First-principles data

MeOH adsorbed on α-cristobalite SiO2(101) with 2.4 OSiMe3 and 2.4 OH per nm², molecularly adsorbed at 0.61 per nm²; RPA@PBEsol//r2SCAN+rVV10 (remark: not checked against measurements; one of several forms of this termination); adsorption energy E_ads (negative = exothermic): -0.59 eV
Hf(NMe2)4 adsorbed on TiN(111), with a full layer of O in the places of the next N, molecularly adsorbed at 0.68 per nm²; vdW-DF2 (remark: not checked against measurements; an idealized termination; a bond of the surface opens); adsorption energy E_ads (negative = exothermic): -2.24 eV
CF2 adsorbed on bare anatase TiO2(101), coverage 0.86 per nm², intact; ωB97M-V//r2SCAN+rVV10 (remark: not checked against measurements; at best metastable, as a reacted form is lower in r2SCAN+rVV10); adsorption energy E_ads (negative = exothermic): -1.36 eV
cyclic adsorbate cyclo[CH(CH3)CH2CH2CH2CH2] on an Ir(111) slab; optB88-vdW//rev-vdW-DF2 (remark: the same calculation in rev-vdW-DF2 missed its lab check); E_ads (negative if bound): -0.87 eV; formation energy w.r.t. CH4(g) + H2(g): 3.15 eV
MoF6 on an initially clean (110) surface of RuAl, molecularly adsorbed at 1.00 per nm²; r2SCAN+rVV10 (remark: this method missed its lab check; partly dissociated, with a bond stretched by over 18%; at best metastable, as a reacted form is lower in r2SCAN+rVV10); adsorption energy E_ads (negative = exothermic): -3.25 eV
GeF4 bound to hydroxylated α-Al2O3(0001), areal density of bridging OH 15.3/nm², molecularly adsorbed at 0.73 per nm²; HSE06-D3//r2SCAN+rVV10 (remark: not checked against measurements); adsorption energy E_ads (negative = exothermic): -1.39 eV
Cl* on clean GaAs(110), coverage of 0.74 nm⁻²; r2SCAN+rVV10 (remark: this method missed its lab check); adsorption energy E_ads (negative = exothermic): -2.72 eV; E_ads (vs. ½ Cl2): -1.41 eV
RuO4 adsorbate on a bare m-ZrO2(-111) slab, molecularly adsorbed at 0.75 per nm²; rev-vdW-DF2//r2SCAN+rVV10 (remark: not checked against measurements); adsorption energy E_ads (negative = exothermic): -1.01 eV
adsorbed Si2H6 on Si(110):H with every surface Si site bearing one H, molecularly adsorbed at 0.80 per nm²; RPBE-D3//r2SCAN+rVV10 (remark: not checked against measurements); adsorption energy E_ads (negative = exothermic): -0.24 eV
adsorbed O atom on the bare (0001) surface of ruthenium, coverage of 0.99 nm⁻²; vdW-DF2 (remark: the same calculation in r2SCAN+rVV10 missed its lab check); adsorption energy E_ads (negative = exothermic): -5.65 eV; E_ads (vs. ½ O2): -2.96 eV
hexafluorobutadiene adsorbed on fluorinated monoclinic HfO2(-111), with 18.3 F per nm², molecularly adsorbed at 0.76 per nm²; HSE06-D3//r2SCAN+rVV10 (remark: not checked against measurements; the surface is metastable, as it has a lower form); adsorption energy E_ads (negative = exothermic): -0.51 eV
atomic H adsorbed on bare Ge(111), with adatoms and rest atoms (2×2), coverage of 0.60 nm⁻²; rev-vdW-DF2//r2SCAN+rVV10 (remark: the same calculation in r2SCAN+rVV10 missed its lab check; the gap nearly closes, so it's sensitive to the cell and method); adsorption energy E_ads (negative = exothermic): -2.55 eV; E_ads (vs. ½ H2): -0.12 eV